Simulation summary

## chalcopyrite CdSnSb2, +2.4% biaxial strain in the (100) plane, other dimensions held
PET-MAD-S 1.6+D3(BJ) (machine-learned potential) results
energy relative to the unstrained structure: 11.10 meV atom⁻¹
average in-plane stress (tensile positive): 2.097 GPa

## GaAl3Sb3As in Pmm2, +1.5% biaxial strain in the (100) plane, other dimensions held
revTPSS results
energy relative to the unstrained structure: 5.156 meV atom⁻¹
average in-plane stress (tensile positive): 1.954 GPa

## AgLi2LaP2 in P-3m1, +3% uniaxial strain along [0001], other dimensions held
r2SCAN+SOC results
energy relative to the unstrained structure: 6.443 meV atom⁻¹
σ_uniaxial (tensile > 0): 3.663 GPa

## Cs2SeI4 in I4/mmm, +1.5% biaxial strain in the (001) plane
r2SCAN results
energy relative to the unstrained structure: 0.866 meV atom⁻¹
average in-plane stress (tensile positive): 0.165 GPa

## chalcopyrite CuGaTe2, +1.5% uniaxial strain along [001]
MACE-MPA-0 (machine-learned potential) results
energy relative to the unstrained structure: 0.794 meV atom⁻¹
σ_uniaxial (tensile > 0): 0.598 GPa

## 2H-AlN, +1.5% shear strain between [0001] and [1-100]
PBEsol results
energy relative to the unstrained structure: 0.817 meV atom⁻¹
σ_shear: 1.662 GPa

## rocksalt PbSe, +2.25% shear strain between [110] and [001]
LDA results
energy relative to the unstrained structure: 0.553 meV atom⁻¹
σ_shear: 0.332 GPa

## ordered AlSb0.6As0.4 in Cm, +2.25% biaxial strain in the (001) plane
BEEF-vdW results
energy relative to the unstrained structure: 8.470 meV atom⁻¹
average in-plane stress (tensile positive): 2.141 GPa

## VRh3 in Pm-3m, -1.2% uniaxial strain along [001]
PET-MAD-S 1.6 (machine-learned potential) results
energy relative to the unstrained structure: 1.584 meV atom⁻¹
σ_uniaxial (tensile > 0): -3.206 GPa

## Pt2Cu5Ni in I4/mmm, -1% biaxial strain in the (100) plane
BEEF-vdW results
energy relative to the unstrained structure: 2.104 meV atom⁻¹
average in-plane stress (tensile positive): -2.480 GPa

## GaAl2PAs2 in I-4m2, -1% uniaxial strain along [001]
vdW-DF3-opt1 results
energy relative to the unstrained structure: 0.526 meV atom⁻¹
σ_uniaxial (tensile > 0): -0.754 GPa

## RbKLi2Se2 in P4mm, +3% biaxial strain in the (110) plane
MS1 results
energy relative to the unstrained structure: 7.102 meV atom⁻¹
average in-plane stress (tensile positive): 1.388 GPa

## ordered In0.6Ga0.4As in R3m, +3% biaxial strain in the (0001) plane, other dimensions held
N12 results
energy relative to the unstrained structure: 18.28 meV atom⁻¹
average in-plane stress (tensile positive): 3.648 GPa

## ordered RbAl0.25Ga0.75Si0.5Ge0.5 in Imm2, +2.4% uniaxial strain along [001]
r2SCAN results
energy relative to the unstrained structure: 5.037 meV atom⁻¹
σ_uniaxial (tensile > 0): 2.222 GPa

## CuHg2InTe4 in Cm, +2.4% biaxial strain in the (010) plane
r2SCAN results
energy relative to the unstrained structure: 8.574 meV atom⁻¹
average in-plane stress (tensile positive): 1.729 GPa

## AgBi3S6 in P-1, -0.8% uniaxial strain along [010]
r2SCAN results
energy relative to the unstrained structure: 0.347 meV atom⁻¹
σ_uniaxial (tensile > 0): -0.513 GPa

## HT-LiCoO2, +3.6% uniaxial strain along [1-100]
PBEsol+U results
energy relative to the unstrained structure: 10.07 meV atom⁻¹
σ_uniaxial (tensile > 0): 11.78 GPa

## AgSc2AsSe2 in I-4m2, +3% uniaxial strain along [100], other dimensions held
vdW-DF3-opt2 results
energy relative to the unstrained structure: 5.238 meV atom⁻¹
σ_uniaxial (tensile > 0): 2.049 GPa

## YGaAl3N5 in Imm2, +1.5% biaxial strain in the (100) plane
LDA results
energy relative to the unstrained structure: 6.126 meV atom⁻¹
average in-plane stress (tensile positive): 5.661 GPa

## Cd3ZnS3Te in Pm, -1% biaxial strain in the (010) plane
LDA results
energy relative to the unstrained structure: 1.377 meV atom⁻¹
average in-plane stress (tensile positive): -0.885 GPa

## HfMo2O8 in P-3m1, -3.6% biaxial strain in the (0001) plane, other dimensions held
r2SCAN+D3(BJ) results
energy relative to the unstrained structure: 25.90 meV atom⁻¹
average in-plane stress (tensile positive): -7.806 GPa

## NiAs-type MgSe, -1.5% biaxial strain in the (0001) plane
r2SCAN+D3(BJ) results
energy relative to the unstrained structure: 4.849 meV atom⁻¹
average in-plane stress (tensile positive): -2.610 GPa

## BaSiN2 in I-42d, +2.4% biaxial strain in the (110) plane, other dimensions held
PBEsol results
energy relative to the unstrained structure: 14.19 meV atom⁻¹
average in-plane stress (tensile positive): 6.331 GPa

## ordered MgSn0.5Ge0.5N2 in Pmn21, -1.5% uniaxial strain along [100], other dimensions held
r2SCAN results
energy relative to the unstrained structure: 2.676 meV atom⁻¹
σ_uniaxial (tensile > 0): -4.542 GPa

## ordered Sn0.5Ge0.5Se2 in C2/m, +1.5% biaxial strain in the (100) plane, other dimensions held
r2SCAN+D3(BJ) results
energy relative to the unstrained structure: 5.154 meV atom⁻¹
average in-plane stress (tensile positive): 2.165 GPa

## rhombohedral Al4C3 in R-3m, -0.75% biaxial strain in the (11-20) plane
SCAN+rVV10 results
energy relative to the unstrained structure: 1.437 meV atom⁻¹
average in-plane stress (tensile positive): -2.977 GPa

## ordered Sc0.5In0.25Al0.25N in R-3m, +1% uniaxial strain along [0001]
PET-MAD-S 1.6 (machine-learned potential) results
energy relative to the unstrained structure: 1.423 meV atom⁻¹
σ_uniaxial (tensile > 0): 4.137 GPa

## Na2HgO2 in I4/mmm, -0.5% uniaxial strain along [100]
PET-OMAD-S+D3(BJ) (machine-learned potential) results
energy relative to the unstrained structure: 0.090 meV atom⁻¹
σ_uniaxial (tensile > 0): -0.376 GPa

## MoSi2-type Au2Al, -1% biaxial strain in the (001) plane
EAM (force field) results
energy relative to the unstrained structure: 0.569 meV atom⁻¹
average in-plane stress (tensile positive): -0.454 GPa

## MgCd3SeTe3 in R3m, +2.4% shear strain between [11-20] and [0001]
PBEsol results
energy relative to the unstrained structure: 0.700 meV atom⁻¹
σ_shear: 0.290 GPa

## ordered Zr0.5Ti0.5PtSi in P-4m2, -1.5% biaxial strain in the (001) plane
r2SCAN results
energy relative to the unstrained structure: 6.023 meV atom⁻¹
average in-plane stress (tensile positive): -3.564 GPa

## monoclinic InTaO4, +1% biaxial strain in the (001) plane, other dimensions held
PET-OMat-S (machine-learned potential) results
energy relative to the unstrained structure: 2.822 meV atom⁻¹
average in-plane stress (tensile positive): 3.527 GPa